Computed values

Formula; Space group; Case; Method; Remark; Result; experiment
InGaSTe; No. 6; +0.8% biaxial strain in the (001) plane; DFT (r2SCAN); -; directional harmonic mean hole mass ⟨1/m_h*⟩⁻¹ 1.431 m₀; -
CuV2O6; No. 2; +0.75% biaxial strain in the (010) plane; DFT-PBEsol; -; longest center-to-vertex distance in the V coordination polyhedron 1.984 Å; -
AuAlCl4; No. 12; at 3 GPa; PBE+D3(BJ); -; mean atomic volume 20.4 Å3/atom; -
CaSrSn2O6; No. 123; at 12 GPa; rigid-ion Morse (force field); -; min. optical phonon freq. at Γ (imag. as negative) -189.9 cm^-1; -
Nb2O5; No. 59; -2% biaxial strain in the (010) plane; DFT-PBEsol; -; "unit-cell parameter a 3.741 Å; unit-cell edge length b 13.12 Å; c-axis length 3.865 Å; ρ 4.653 g/cm3; mean distance to the closest neighbouring atom 1.865 Å; minimum first-shell distance around O 1.809 Å"; unstrained Nb2O5 (phase not stated): density 4.47 g/cm³ (theoretical (fully dense))
CdSnO3; No. 155; +2.25% uniaxial strain along [1-100]; DFT-PBE; doubtful; directional harmonic mean hole mass ⟨1/m_h*⟩⁻¹ 1.719 m₀; -
WMoS4; P-6m2; +1% biaxial strain in the (0001) plane; PBE+D3(BJ); -; "unit-cell parameter a 3.182 Å; c-axis length 12.06 Å; ρ 6.409 g/cm3; mean distance to the closest neighbouring atom 2.410 Å; minimum first-shell distance around W 2.414 Å; longest center-to-vertex distance in the W coordination polyhedron 2.414 Å"; -
KNaBr2; No. 164; -; DFT (r2SCAN); -; mean atomic volume 30.9 Å3/atom; -